First-principles data

Ta(110) + 0.8 F nm⁻² (terrace), etch step *TaF3 + *F → TaF4(g) (the Ta is an adatom, and takes F from the terrace), 1.23 nm² cell
functional: RPBE//r²SCAN+rVV10
remark: not checked against measurements; its electronic state is in doubt; the open-shell product is less sure
overall reaction energy to the desorbed products: 1.96 eV